DFT results

A surface Ru atom (bonded to H and 9 Ru, and to C of the adsorbate; 0.1 Å above the adsorbate-free surface's top heavy atom) beside the adsorbed product of the step RuCp2 → C10H9Ru* + H* (RuCp2 dissociates at a C-H bond of a ring) on bare (0001)-oriented ruthenium surface (adsorption density 0.99 nm⁻²) was studied in RPBE ΔSCF on r²SCAN+rVV10 geometries (remark: its lab check passed, but had no case like this; the product may have lower forms), where its core-level Ru 3d5/2 binding energy (from the Fermi level, calibrated to one measured line) equals 279.85 eV and its core-level Ru 3d5/2 binding-energy shift (relative to the substrate's own line) equals -0.15 eV.